the gas-phase reaction SnMe3(CH2tBu) → SnMe3 + CH2tBu; PBE0-D3(BJ); reactant Sn-C distance to the leaving group: 2.166 Å; sum of Wiberg-Mayer bond orders to the leaving ligand: 0.86; k_rel (relaxed force constant) of the bond undergoing dissociation: 198 N/m; q_Bader(LG), reactant (LG = leaving group): -0.38 e; vertical electronic dissociation energy (unrelaxed fragments): 318 kJ/mol
gas-phase reaction Sn(CF3)4 → Sn(CF3)3 + CF3; PBE0-D3(BJ); reactant Sn-C distance to the leaving group: 2.209 Å; sum of Wiberg-Mayer bond orders to the leaving ligand: 0.79; k_rel (relaxed force constant) of the bond undergoing dissociation: 186 N/m; q_Bader(LG), reactant (LG = leaving group): -0.40 e; vertical electronic dissociation energy (unrelaxed fragments): 262 kJ/mol
gas-phase reaction SnMe3(NEtMe) → SnMe2(NEtMe) + Me; PBE0-D3(BJ); reactant Sn-C distance to the leaving group: 2.152 Å; sum of Wiberg-Mayer bond orders to the leaving ligand: 0.84; k_rel (relaxed force constant) of the bond undergoing dissociation: 206 N/m; q_Bader(LG), reactant (LG = leaving group): -0.39 e; vertical electronic dissociation energy (unrelaxed fragments): 318 kJ/mol
gas-phase reaction SnMe3(OSiH3) → SnMe2(OSiH3) + Me; PBE0-D3(BJ); reactant Sn-C distance to the leaving group: 2.138 Å; sum of Wiberg-Mayer bond orders to the leaving ligand: 0.86; k_rel (relaxed force constant) of the bond undergoing dissociation: 217 N/m; q_Bader(LG), reactant (LG = leaving group): -0.37 e; vertical electronic dissociation energy (unrelaxed fragments): 330 kJ/mol